First-principles data

Within rev-vdW-DF2, a 2-atom Re nanocluster on a single-layer 1T-PtSe$_2$ nanosheet (unreacted with the surface) (remark: the same calculation in r2SCAN+rVV10 missed its lab check; rests on an intact structure that is metastable against reacting with the surface) is found to have an energy of the heaped or upright form less the flat-lying form of -0.14 eV.
Within PBEsol on HSE06 geometries, the Ti-H pair (Ti$_\text{Al}$–H$_\text{i}$) in w-aluminum nitride (charge -1, spin 1/2, about Cs symmetry, nucleus: Al with 4 N at 1.83 to 1.91 Å, 3.17 Å from the atom with the most spin, mean of 2 alike) (remark: the sign means little, as η is near 1) is found to have a quadrupole coupling eQVzz/h of ²⁷Al of 3.27 MHz.
An O atom (of a hydroxyl; neighbours In at 2.17 Å (which has 6 O), In at 2.40 Å (5 O), In at 2.47 Å (6 O); H at 0.972 Å; 0.97 Å from the defect) at an O vacancy holding two H (charge +2; as one H on metal and a hydroxyl; the missing O was bonded to 2 In and 1 Ga; nearest metals Ga at 1.8 Å, In at 2.3 Å, In at 2.9 Å, In at 3.7 Å and Ga at 3.7 Å) in a-In-Ga-O (cation ratio In:Ga = 1:1) was studied in HSE06 ΔSCF on r²SCAN geometries (remark: a learned potential made the glass; without the cell's charged background, about 0.2 eV higher per unit of positive charge), where its core-level O 1s binding-energy shift (relative to its element's mean in the defect-free film) equals 1.16 eV.
the homogeneous gas reaction in which TiHI$_3$ and SiH$_4$ swap ligands to yield TiH$_2$I$_2$ and SiH$_3$I was studied in PBE0-D3(BJ)//ωB97X-D3(BJ) (remark: not checked against measurements; the saddle lies below the separated products), where its activation enthalpy at 298 K (from separated reactants, singlet path) equals 54.6 kJ/mol.
Within HSE06 on r²SCAN geometries, a Ga atom (bonded to 4 O; 3.75 Å from the defect) at an O vacancy holding one H (charge -1; as H on metal; the missing O was bonded to 2 Ga and 2 Zn; nearest metals Ga at 1.1 Å, Ga at 1.7 Å, Zn at 2.3 Å, Zn at 2.4 Å and Zn at 3.5 Å) in a-Ga-Zn-O (cation ratio Ga:Zn = 1:1) (remark: such values missed their lab check; a learned potential made the glass; metals trap two of the electrons) is found to have a quadrupole coupling C_Q of ⁷¹Ga of 23.0 MHz.
Within PBEsol at r²SCAN's lattice, Mg at the Zr position (Mg$_\text{Zr}$) in monoclinic zirconia (charge 0, C1 symmetry, local vibrational mode: the only one, mainly a stretch of O-O) (remark: its lab check passed, but had no case like this) is found to have a harmonic wavenumber of 859 cm-1.
Si/Rh(110) (1.6 Si atoms/nm², most stable site) was studied in r²SCAN+rVV10 on rescaled rev-vdW-DF2 geometries (remark: the same calculation in rev-vdW-DF2 missed its lab check on pure metals), where its adsorption energy (Si taken from solid Si, negative if exothermic) equals -2.07 eV.
an Rh atom inserted into amorphous AlN (charge 0, mean over cells' lowest sites) was studied in r²SCAN (remark: not checked against measurements; a learned potential made the glass), where its solution energy (against bulk Rh) equals 1.69 eV and its solution energy (against a free Rh atom) equals -3.71 eV.
the Si-for-Al and C-for-N co-substitution pair at the (11$\bar{2}$0) 180° domain wall of wurtzite-structure AlN (the armchair inversion boundary, charge 0, defect at (0.333, 0.667, 0) and (0.333, 0.667, -0.5) of the non-polar parent's cell, one defect per 107 Å² of wall, wall moving held flat) was studied in HSE06 on r²SCAN+rVV10 geometries (remark: not checked against measurements), where its barrier for the wall to step through the defect (easier direction) equals 1.358 eV, its barrier for the wall to step through the defect (harder direction) equals 2.069 eV, its highest overall climb for the wall to pass the defect (easier direction) equals 2.057 eV, its highest overall climb for the wall to pass the defect (harder direction) equals 2.799 eV and its barrier for the same area of wall without the defect equals 2.017 eV.
Within ωB97M-V//ωB97X-D3(BJ), the gas-phase dissociation Sn(NMe2)⁺ → Sn + NMe2⁺ (rearranged) (remark: not checked against measurements; an atom's spin-orbit lowering may be too small) is found to have a dissociation energy at 0 K of 1.91 eV.
Within HSE06, Mo in an interstitial position (Mo$_\text{i}$) in α-alumina (net spin 1 μB at charge -1 and 0 μB at charge -2) (remark: one charge is never the lowest (negative U); such energies were too low in their lab check) is found to have a vertical emission energy if radiative (electron capture at charge -1) of 0.34 eV, a vertical photoionization energy (electron release from charge -2) of 2.49 eV, a vertical emission energy if radiative (hole capture at charge -2) of 5.63 eV and a vertical photoionization energy (hole release from charge -1) of 7.78 eV.
Within PW6B95-D3(BJ)//ωB97X-D3(BJ), the pre-reactive complex for the protonolysis reaction CuCl + CH$_3$CH$_2$OH → Cu(CH$_3$CH$_2$O) + HCl in the gas phase (singlet) (remark: not checked against measurements) is found to have an enthalpy at 298 K relative to the separated reactants of -119.2 kJ/mol.
the aqueous cleavage of the Si-Si bond of Si(OH)-Si at a corner of a ten-atom cage cut from silicon and capped with H, as on a (111) face (a cluster model of silicon) by F⁻ with NH4⁺ (3 further explicit waters, etchant at 1 mol/L, its parts already together, associative path) was studied in PBE0-D3(BJ)/SMD//B3LYP-D4 (remark: this method missed its lab check; no saddle was found, so a constrained structure stands in for it), where its Gibbs energy of the second transition state relative to the separated reactants (Si-Si breaks, 25 °C) equals 66.8 kJ/mol.
acetylacetone (enol) adsorbed on fluorinated MgO(111), with 13.1 bridging F per nm² (coverage 1.09 per nm², intact) was studied in ωB97M-V//r²SCAN+rVV10 (remark: not checked against measurements), where its adsorption energy (negative if bound) equals -0.52 eV.
The C-vacancy pair (C$_\text{Ge}$–v$_\text{Ge}$) in diamond-cubic germanium (in its lowest form at each charge) was studied in DD-r²SCAN (remark: the spin is unsure), where its lowest principal value of the elastic dipole (positive if it expands the crystal) (charge 0) equals -25.2 eV, its middle principal value of the elastic dipole (positive if it expands the crystal) (charge 0) equals -15.3 eV and its highest principal value of the elastic dipole (positive if it expands the crystal) (charge 0) equals -1.9 eV.
A Ga atom (with a share of the trapped electrons; neighbours O at 1.89, 1.91 and 1.91 Å; nearest metal In at 2.68 Å; 1.81 Å from the defect) at an O vacancy holding one H (charge -1; as H on metal; the missing O was bonded to 1 In, 2 Ga and 1 Zn; nearest metals Ga at 1.8 Å, In at 1.9 Å, Ga at 2.3 Å, Zn at 2.3 Å and Ga at 3.5 Å) in amorphous oxide with a metal composition of In:Ga:Zn = 3:2:1 was studied in r²SCAN (remark: such values missed their lab check; a learned potential made the glass; metals trap two of the electrons, and in HSE06 such forms are almost never as stable as charge +1), where its quadrupole coupling C_Q of ⁷¹Ga equals -17.2 MHz and its field-gradient asymmetry η equals 0.45.